Simulation summary

| formula | system | theory | remark | activation energy from the adsorbed state [eV] | E_TS relative to the separated reactants [eV] | reverse activation energy relative to the adsorbed products [eV] | effective barrier with desorption included (largest climb from any state to a later one along the reaction path) [eV] |
|---|---|---|---|---|---|---|---|
| α-cristobalite SiO2(101) with 4.9 single silanols per nm² | reaction O-H* + Al(iBu)3 → O-Al(iBu)2* + isobutane (first ligand exchange), 1.63 nm² cell | HSE06-D3(BJ)//r²SCAN+rVV10 with a ωB97M-V cluster correction | r2SCAN+rVV10 missed its lab check on barriers | 0.63 | -0.87 | 2.15 | 0.63 |